Compound & Symmetry & System & Functional & Result \\
\hline
CaPd6As4 & P-6m2 & silicon at the arsenic position (9-fold site), 1/12 substitution & r2SCAN meta-GGA & lattice constant a 7.376 Å; lattice constant c 3.911 Å; mean distance from the doped site to its 9 nearest neighbours 2.532 Å; change in volume per atom -0.938 % \\
Ti3CrRu4 (110) surface & P4/mmm & film 10.7 angstroms in thickness & PET-OMat-S (machine-learned potential) & surface energy 2.4 J/m² \\